r2SCAN run on titanium tin nitride (Ti₅Sn₂N₃) (space group #166), dilute solid solution of oxygen finished: solution energy of O on the N site = -4.57 eV, ΔH_sol(O on N site) at saturation = 0.33 eV, relaxation volume of O on the N site = -0.4 Å^3
r2SCAN run on Hf2InN (space group P63/mmc), dilute O solute finished: solution energy of O on the N site = -4.37 eV, ΔH_sol(O on N site) at saturation = 1.21 eV, relaxation volume of O on the N site = -0.3 Å^3